crystal	system	method	upward displacement of the C atom at 2.92 fs [Å]	upward displacement of the C atom at 6.14 fs [Å]	upward displacement of the C atom at 9.32 fs [Å]	upward displacement of the C atom at 14.07 fs [Å]	upward displacement of the C atom at 20.46 fs [Å]	upward displacement of the C atom at 27.24 fs [Å]
free sheet of graphene	recoil ejection of C from the surface, kick along the outward normal to the C atom, which has 3 C-C bonds to the surface and is outermost, 3.91 nm² cell at 0 K, one trajectory after a recoil of 21.82 eV	r2SCAN molecular dynamics	0.54	1.07	1.51	2.04	2.57	3.01